Simulation summary

Task: estimate the r²SCAN+rVV10 result for a loss peak (mostly the O-H stretch of hydrogen-bonded OH bonded to Si) in the infrared difference spectrum (after less before, reacting groups only, field normal to the surface, 20 cm-1 line width) of the step B-O-H* + Hf(NMe2)4 → B-O-Hf(NMe2)3* + HNMe2 (earlier: BCl3 binds at O-H and loses Cl as HCl, then H2O replaces the grafted group's Cl with OH, releasing HCl (twice)) on α-cristobalite SiO2(101) surface with 4.9 single silanol groups per nm² (1.6 nm² supercell) (remark: such values missed their lab check in r2SCAN+rVV10; the product may have lower forms).
Answer: harmonic frequency 3600 cm-1